{"compound": "O-site N near the a-HfO2/a-InGa3Zn2O8 interface", "system": "5.5 Å into the amorphous HfO2 from interface 1, at a site bonded to 4 Hf", "method": "HSE06 hybrid DFT", "remark": "one site in one model; this method missed its lab check", "isotropic N-14 hyperfine coupling of the atom with the most spin (charge state +4) [MHz]": 34.0}
{"compound": "an O vacancy with added N near the interface of amorphous SiO2 on amorphous InGaZnO4 (model 2)", "system": "2.3 Å into the amorphous InGaZnO4 from interface 1", "method": "HSE06 hybrid DFT", "remark": "one site in one model; this method missed its lab check", "isotropic N-14 hyperfine coupling of the atom with the most spin (charge state +4) [MHz]": 31.1}
{"compound": "O-site N near the a-Al2O3/a-InGaZn4O7 interface", "system": "2.3 Å into the amorphous Al2O3 from interface 1, at a site bonded to 4 Al", "method": "HSE06 hybrid DFT", "remark": "one site in one model; its depth differs with its charge; this method missed its lab check", "isotropic N-14 hyperfine coupling of the atom with the most spin (charge state +2) [MHz]": 23.6}
{"compound": "O vacancy with added NH near the interface of amorphous HfO2 on single-layer WS2", "system": "1.1 Å into the amorphous HfO2 from interface 1", "method": "HSE06+D3(BJ)", "remark": "one site in one model; the passivant doesn't stay bonded at the defect; this method missed its lab check", "isotropic N-14 hyperfine coupling of the atom with the most spin (charge state +3) [MHz]": 25.1}
{"compound": "an O vacancy with added N near the interface of monoclinic HfO2(001) on amorphous SiO2", "system": "0.8 Å into the monoclinic HfO2 from interface 2", "method": "HSE06 hybrid DFT", "remark": "one site in one model; this method missed its lab check", "isotropic N-14 hyperfine coupling of the atom with the most spin (charge state +3) [MHz]": 34.7}
{"compound": "Ga vacancy near the interface of a SiO2 layer on a GaN(1-100) substrate", "system": "6.3 Å into the GaN from interface 1, at a site bonded to 4 N", "method": "HSE06 hybrid DFT", "remark": "one site in one model; the defect moves or rebonds away from this site; this method missed its lab check", "isotropic N-14 hyperfine coupling of the atom with the most spin (charge state +2) [MHz]": 67.1}
{"compound": "V_Al near the SiO2/Al0.25Ga0.75N interface on the polar faces of Al0.25Ga0.75N", "system": "1.4 Å into the Al0.25Ga0.75N from interface 2, the N face, (000-1), of Al0.25Ga0.75N against SiO2, at a site bonded to 4 N", "method": "HSE06 hybrid DFT", "remark": "one site in one model; this method missed its lab check", "isotropic N-14 hyperfine coupling of the atom with the most spin (charge state -1) [MHz]": 18.3}
{"compound": "O-site N near the a-HfO2/a-InGaZn4O7 interface", "system": "1.7 Å into the amorphous HfO2 from interface 2, at a site bonded to 3 Hf", "method": "HSE06 hybrid DFT", "remark": "one site in one model; this method missed its lab check", "isotropic N-14 hyperfine coupling of the atom with the most spin (charge state 0) [MHz]": 19.9}
{"compound": "O vacancy with 2 N in place of 2 O beside it near the interface of amorphous Al2O3 on monolayer MoS2", "system": "1.5 Å into the amorphous Al2O3 from interface 1", "method": "HSE06+D3(BJ)", "remark": "one site in one model; its depth differs with its charge; this method missed its lab check", "isotropic N-14 hyperfine coupling of the atom with the most spin (charge state +3) [MHz]": 32.7}
{"compound": "O_i near the HfO2/GaN(0001) interface", "system": "1.0 Å into the amorphous HfO2 from interface 1, the Ga face, (0001), of GaN against HfO2, bonded to 2 Ga + 1 N at charge +2, bonded to 1 Ga + 2 Hf at charge -2", "method": "HSE06 hybrid DFT", "remark": "one site in one model; its depth differs with its charge; this method missed its lab check", "isotropic N-14 hyperfine coupling of the atom with the most spin (charge state +2) [MHz]": 20.9}
{"compound": "interstitial H near the interface of amorphous Al2O3 on amorphous Si3N4", "system": "2.4 Å into the amorphous Si3N4 from interface 2, bonded to 1 N at charge +1, bonded to 1 Si at charge -1", "method": "HSE06 hybrid DFT", "remark": "one site in one model; this method missed its lab check", "isotropic N-14 hyperfine coupling of the atom with the most spin (charge state 0) [MHz]": 22.4}